First-principles data

formula  symmetry  system  functional  remark  result
orthorhombic TaRh$_2$ (010) surface  Cmmm  t$_{film}$ = 6.0 Å  HSE  doubtful: it includes the strain energy of another functional's geometry  surface formation energy 2.88 J/m2
monoclinic Cs$_4$CdZnPb$_2$  C2/m  neutral cadmium vacancy, supercell size: 32 atoms, reference: pure elements  HSE  -  formation enthalpy 1.16 eV
Cu2Co8Ni  C2/m  -  GGA-PBEsol  -  near-Fermi-level density of states (DOS, window half-width ≈ 0.4 eV) 1.015 states/eV per atom; spin polarization near the Fermi level -62.96 %; maximum spin magnetic moment on a single atom 1.655 μ_B
cubic RhNiAuIn  F$\bar{4}$3m  substitutional gallium impurity at the gold site, 1 out of 8  r²SCAN  -  substitution energy -1.43 eV
orthorhombic SnGe$_2$Se$_2$Te (110) surface  Cmc2$_1$  t$_{film}$ = 11.4 Å  HSE  -  computed energy gap 1.23 eV
monoclinic Hf$_3$TaSe$_8$  P2/m  two-dimensional crystal, 1-layer-thick film  HSE06+D3(BJ)  -  computed energy gap 0.00 eV
tetragonal CaLaPd$_5$As$_2$  P4/mmm  neutral palladium vacancy (12-fold site), 36-atom supercell  r²SCAN  -  near-Fermi-level density of states (DOS, window half-width ≈ 0.4 eV) 0.373 states/eV per atom
monoclinic ordered InP$_{0.75}$As$_{0.25}$  Pm  substitutional iron impurity at the indium site (site 1 of 8), 1 out of 16  HSE  -  computed occupied-unoccupied gap 0.730 eV; net μ$_{spin}$ per cell 5 μ_B; maximum spin magnetic moment on a single atom 3.812 μ_B
orthorhombic Ti$_3$AuAl$_2$  Cmmm  -  PET-MAD-S 1.6 (machine-learned potential)  -  bulk modulus 129 GPa
monoclinic Mo$_2$N$_3$ (010) surface  Cm  t$_{film}$ = 4.3 Å  HSE  -  computed minimum direct band gap 0.482 eV
LaYBi  I4/mmm  (100) surface, 8.9 Å film  vdW-DF-cx  -  E$_{vac}$ − E$_F$ 2.36 eV
rhombohedral LaYSbBi  R3m  substitutional zirconium impurity at the lanthanum site, with 14.3% zirconium  GGA-PBEsol  -  near-Fermi-level density of states (DOS, window half-width ≈ 0.4 eV) 0.221 states/eV per atom
orthorhombic Ti$_3$VO$_8$  C222  -  GGA-PBEsol  -  total magnetic moment per atom 0.08 Bohr magnetons per atom
BaPt$_2$Zn$_4$  -  (100) thin film, roughly 8 angstroms thick, using the ordered phase's crystallographic axes, outermost zinc atoms replaced by magnesium  GAM  -  near-Fermi-level density of states (DOS, window half-width ≈ 0.2 eV) 0.400 states/eV per atom
trigonal Hf$_3$ZrSb$_2$As$_2$  P3m1  neutral arsenic self-interstitial, 32-atom supercell  vdW-DF3-opt2  -  near-Fermi-level density of states (DOS, window half-width ≈ 0.4 eV) 0.392 states/eV per atom
In$_2$Sb$_4$Se$_4$Te$_5$  -  substitutional germanium impurity at the antimony site (site 2 of 4) in a sheet, 1 out of 8  r²SCAN  doubtful: the cells may differ in a second way, such as a distortion that only some of them made, so their differences needn't come from the stated change  E$_{vac}$ − E$_F$ 5.21 eV
h-gallium monotelluride  -  substitutional nickel impurity at the gallium site, 1 out of 16  PBEsol+DMFT  -  largest lasting magnetic moment of any d shell in the paramagnetic regime 0.287 μ_B; maximum instantaneous local moment of a d shell 0.976 μ_B
Ba6O5F  C2/m  (010) surface, 17.4 Å film  HISS  -  E$_{vac}$ − E$_F$ 2.47 eV
monoclinic Pd$_5$S$_2$ (001) surface  C2/c  t$_{film}$ = 10.7 Å  HSE  -  near-Fermi-level density of states (DOS, window half-width ≈ 0.2 eV) 0.260 states/eV per atom
rhombohedral ordered MnSi$_{0.75}$Ge$_{0.25}$  R3  -  GGA-PBEsol  -  average volume per atom 11.5 Å^3/atom
Sr2Ti2O5  P4/mmm  neutral C interstitial, 36-atom cell, from the pure elements  r²SCAN  -  formation enthalpy 0.80 eV
monoclinic calcium dicarbide-III  -  substitutional boron impurity at the carbon site (5-fold site), 1 out of 16  r2SCAN+D4  -  substitution energy 2.62 eV
RbK₂P  Fm3̄m  S on the P site, 1 in 8  PBEsol+D3(BJ)  doubtful  substitution energy -0.94 eV
monoclinic ZrSnSe$_4$  P2$_1$/m  -  r2SCAN+rVV10  doubtful  conduction-band effective mass 0.80 mₑ
trigonal HfSi$_2$C$_3$  P3m1  substitutional aluminum impurity at the silicon site (site 4 of 4), with 25% aluminum  HSE  doubtful  computed maximum bandgap in the neighbourhood of the Fermi energy 0.711 eV; net μ$_{spin}$ per cell 0.120 μ_B; maximum spin magnetic moment on a single atom 0.054 μ_B
monoclinic Y$_2$Fe$_2$CSn$_2$ (010) surface  C2/m  t$_{film}$ = 10.1 Å  HSE  -  near-Fermi-level density of states (DOS, window half-width ≈ 0.2 eV) 0.324 states/eV per atom; spin polarization near the Fermi level 32.78 %; maximum spin magnetic moment on a single atom 2.429 μ_B
tetragonal Zr$_2$PdNiCu$_2$In$_2$  P$\bar{4}$m2  substitutional silver impurity at the nickel site, 1 out of 4  r²SCAN  -  substitution energy 0.63 eV
IrPtCo6Si4  Pm  -  GGA-PBEsol  -  computed energy gap 0.00 eV
tetragonal Y$_2$NBi (100) surface  P4/nmm  t$_{film}$ = 9.0 Å  HSE  -  computed energy gap 0.70 eV
Sc2GaAlO6  R-3  -  r²SCAN  doubtful  conduction-band effective mass 5.12 mₑ
hexagonal Ag$_6$InSb  P$\bar{6}$m2  substitutional copper impurity at the silver site (site 1 of 2), 1 out of 18  r²SCAN  -  a 6.038 angstrom; lattice constant c 4.749 angstrom; ⟨d$_{NN}$⟩ (dopant site, 12-fold coordination) 2.938 angstrom; relative change in mean atomic volume -1.265 %
cubic Ta$_4$Co$_7$IrAl$_4$  Fd$\bar{3}$m  distant pair  GGA-PBEsol  -  near-Fermi-level density of states (DOS, window half-width ≈ 0.4 eV) 0.634 states/eV per atom; spin polarization near the Fermi level -20.46 %; net μ$_{spin}$ per cell 13.83 μ_B; maximum spin magnetic moment on a single atom 0.986 μ_B